Calculated properties

compound & symmetry & case & method & remark & result \\
\hline
tetragonal (P42/nmc) Hf0.5Zr0.5O2 with Y on 12.5% of the cation sites and Ta on 12.5% of the cation sites & - & stress-free, one quasi-random Hf12Zr12Y4Ta4O64 cell & r2SCAN & the same calculation in r2SCAN+rVV10 missed its lab check & energy referenced to the polar Pca21 structure 4.6 meV per formula unit \\
free-standing (010) slab of polar orthorhombic (Pca21) Hf0.5Zr0.5O2 with 6 cation layers & - & polarization along c, alternating Hf/Zr cation planes, biaxially strained by -3%, bare surfaces & LDA on r²SCAN+rVV10 geometries & not checked against measurements & surface formation energy (mean of both faces, relative to the equally strained crystal) 2.25 J/m^2; energy with respect to strain-free monoclinic bulk (P21/c) 660.9 meV per cation; energy of the equally strained parent crystal relative to the unstrained bulk monoclinic (P21/c) phase 75.8 meV per cation; abs. face-to-face vacuum-level offset 0.00 eV \\
aqueous cleavage of the Hf-O bond of Hf(OH)3-OTi(OH)3 (a cluster model of doped or mixed HfO2) by HF2⁻ & - & explicit solvation by 3 further H2O, 1 mol dm⁻³ etchant, mechanism in which the metal first coordinates the new ligand & r²SCAN-D4/SMD//B3LYP-D4 & this method missed its lab check; the vibrations don't confirm a saddle; includes the metal's uptake of water; the metal may hold too few waters; forms with a further bridge, which can be much lower, were left out & ΔG_TS1 relative to the sum of the isolated reactants (Hf–F bond making, T = 25 °C) -26.4 kJ/mol \\
the reaction CH3CH2CH2* → CH3CH2CH* + H* on Ir(111) & - & - & RPBE//rev-vdW-DF2 & not checked against measurements & ΔE of reaction with adsorbates at infinite separation -0.13 eV \\
H⁺ fragment ion production via e⁻ + ReH2 → ReH + H⁺ + 2e⁻ in the gas phase & - & - & PBE0-D3(BJ)//ωB97X-D3(BJ) & not checked against measurements; a ground state's spin is unsure & thermodynamic threshold (T = 0 K) 16.34 eV \\
F-doped SnO2 (P42/mnm, 1.56% of O sites substituted, 8.6×10²⁰ cm⁻³) & - & periodic charge-neutral doping, pristine r2SCAN lattice constants, SOC not included & TASK on r²SCAN geometries & the same calculation in HSE06 missed its lab check & m*_opt ∥ c (undoped host, rigid bands, same n) 0.343 m_0; conductivity effective mass perpendicular to c (pristine host, rigid-band model, same electron density) 0.415 m_0 \\
AlN & P63mc & ordered alloy with Ge on 1 of 8 Al sites, wurtzite structure, neutral Al7GeN8 cell of symmetry P3m1, in tension along [0001], other stresses relaxed & PBEsol & - & σ_true at 14.2% tensile strain 30.5 GPa; σ_true at 14.6% tensile strain 30.7 GPa; σ_true at 15% tensile strain 30.6 GPa; σ_true at 15.6% tensile strain 29.9 GPa \\
the gas-phase dissociation CaBr2⁺ → CaBr⁺ + Br & - & - & ωB97M-V//ωB97X-D3(BJ) & not checked against measurements & energy of dissociation at 0 K 1.11 eV \\